Simulation summary

## La6P4SeS (C2/m, no. 12)
r2SCAN results
D(E) averaged from about 0.4 eV below to about 0.4 eV above EF: 0.304 states/eV per atom
highest Γ-point phonon frequency of the simulation cell: 276.2 1/cm
excess enthalpy over a mechanical mixture of P-3m1 La3P2S and P-3m1 La3P2Se: 2.599 meV per atom

## Nb2Ru3 (I4/mmm, no. 139)
PBEsol results
D(E) averaged from about 0.4 eV below to about 0.4 eV above EF: 0.759 states/eV per atom
highest Γ-point phonon frequency of the simulation cell: 252.3 1/cm

## NbAl2 (P6/mmm, no. 191)
mBEEF results
D(E) averaged from about 0.4 eV below to about 0.4 eV above EF: 0.611 states/eV per atom

## YZr3Al8 (R3m, no. 160)
r²SCAN+SOC results
D(E) averaged from about 0.4 eV below to about 0.4 eV above EF: 0.367 states/eV per atom

## Ca3Mg4Ag2La3 (Imm2, no. 44)
HISS results
D(E) averaged from about 0.4 eV below to about 0.4 eV above EF: 0.657 states/eV per atom
excess enthalpy over a mechanical mixture of Fm-3m CaMg2La and Fm-3m CaAg2La: 26.29 meV per atom

## ZrTa5Al3C3 (Cm, no. 8)
PBEsol results
D(E) averaged from about 0.4 eV below to about 0.4 eV above EF: 0.295 states/eV per atom
modulus of rigidity (Hill average): 118.7 GPa
isotropic Young's modulus in the Voigt–Reuss–Hill (VRH) scheme: 295.4 GPa
highest Γ-point phonon frequency of the simulation cell: 703.1 1/cm
excess enthalpy over a mechanical mixture of R3m Zr2AlC and R3m Ta2AlC: -13.17 meV per atom
polycrystalline Poisson's ratio ν (Hill average): 0.244

## HfTi4VN6 (P3m1, no. 156)
LDA results
D(E) averaged from about 0.4 eV below to about 0.4 eV above EF: 0.496 states/eV per atom

## Ba3Sc2ZrO9 (P-3m1), +1.5% biaxial strain in the (11-20) plane
HSEsol+SOC results
D(E) averaged from about 0.4 eV below to about 0.4 eV above EF: 0.555 states/eV per atom
strain energy Es: 5.032 meV per atom
average in-plane stress (tensile positive): 3.639 GPa

## LaCo2BGe (I4mm, no. 107)
r2SCAN results
D(E) averaged from about 0.4 eV below to about 0.4 eV above EF: 0.558 states/eV per atom

## La2CuAuZn4SnGe (Amm2, no. 38)
r²SCAN+D3(BJ) results
D(E) averaged from about 0.4 eV below to about 0.4 eV above EF: 0.372 states/eV per atom
excess enthalpy over a mechanical mixture of Amm2 La2CuAuZn4Ge2 and Amm2 La2CuAuZn4Sn2: -2.318 meV per atom

## Ag7AuSn2Sb2 (Fmm2)
PBEsol results
D(E) averaged from about 0.4 eV below to about 0.4 eV above EF: 0.307 states/eV per atom
modulus of rigidity (Hill average): 15.33 GPa
isotropic Young's modulus in the Voigt–Reuss–Hill (VRH) scheme: 43.52 GPa
highest Γ-point phonon frequency of the simulation cell: 151.2 1/cm
excess enthalpy over a mechanical mixture of P4mm Ag4SnSb and P4mm Au4SnSb: -2.741 meV per atom
polycrystalline Poisson's ratio ν (Hill average): 0.420

## CaMgGa2Al (F222)
TM results
D(E) averaged from about 0.4 eV below to about 0.4 eV above EF: 0.262 states/eV per atom